crystal	space group	system	theory	result
Cu3GeS4	P-43m	(311) surface	r2SCAN+rVV10	surface energy γ 0.53 J/m^2
Cr9C7N2	#187	-	DFT-PBEsol	ρph(300 K) along the most conductive axis 5.85 uOhm cm; ρ_max/ρ_min over crystal directions 1.49; resistivity due to phonon scattering at 77 K, calculated with Ziman's formula 0.14 uOhm cm; phonon-limited TCR at 300 K 0.570 % per K; Drude scattering time τ at 300 K 59.1 fs; PBEsol plasma energy 3.33 eV
Bi2SnPbRbCs	#19	-	DFT-r2SCAN	volume per atom 46.0 Å^3/atom
SnBe2SiP4	#115	-	HSE06 with spin-orbit coupling where it matters, over all directions	electron effective mass m* 0.34 m₀